Simulation summary

With DFT (PBE), we obtain for SiGe (R-3m) (+3% biaxial strain in the (10-10) plane, other dimensions held) a mean distance to the closest neighbouring atom of 2.456 Å, a minimum first-shell distance around Ge of 2.480 Å and a longest center-to-vertex distance in the Ge coordination polyhedron of 2.504 Å.

With DFT (PBE), we obtain for tetragonal ordered AlP₀.₂As₀.₈ (I4̄m2) (at the lattice parameters of Ga₅PAs₄) a mean distance to the closest neighbouring atom of 2.462 Å and a mean Al-site bond distance (CN = 4) of 2.468 Å.

Calculations on RuO4 (P-43n) (+2.4% biaxial strain in the (111) plane, other dimensions held) with r²SCAN+D3(BJ) yield a mean distance to the closest neighbouring atom of 1.689 Å, a minimum first-shell distance around Ru of 1.689 Å and a longest center-to-vertex distance in the Ru coordination polyhedron of 1.689 Å.

Calculations on NaCoO2 (C2/m) (on the lattice of NaFeO2) with DFT (PBE) yield a mean distance to the closest neighbouring atom of 2.111 Å and a mean Co-site bond distance (CN = 6) of 2.009 Å.

Calculations on orthorhombic Cs₂Ni₃P₂I₂ (Fmm2) ((100) in-plane biaxial strain of +1%, no out-of-plane cell relaxation) with DFT (PBEsol) yield a mean distance to the closest neighbouring atom of 2.598 Å, a minimum first-shell distance around Cs of 3.643 Å and a longest center-to-vertex distance in the Cs coordination polyhedron of 3.973 Å.

Calculations on hexagonal hafnium titanium nitride (HfTi₅N₆) (P6̄m2) (at the lattice parameters of HfZr₅N₆) with DFT (r2SCAN) yield a mean distance to the closest neighbouring atom of 2.281 Å and a mean Ti-site bond distance (CN = 6) of 2.285 Å.

With DFT (PBEsol), we obtain for monoclinic iron cobalt boride (FeCoB₂) (P2₁/m) (applied [100]–[010] shear of +2.4%) a mean distance to the closest neighbouring atom of 1.940 Å, a minimum first-shell distance around Co of 2.079 Å and a longest center-to-vertex distance in the Co coordination polyhedron of 2.111 Å.

With DFT (PBEsol), we obtain for tetragonal ordered Sn₀.₂₅Si₀.₇₅ (P4̄m2) (applied [100]–[001] shear of +3.6%) a mean distance to the closest neighbouring atom of 2.421 Å, a minimum first-shell distance around Si of 2.375 Å and a longest center-to-vertex distance in the Si coordination polyhedron of 2.575 Å.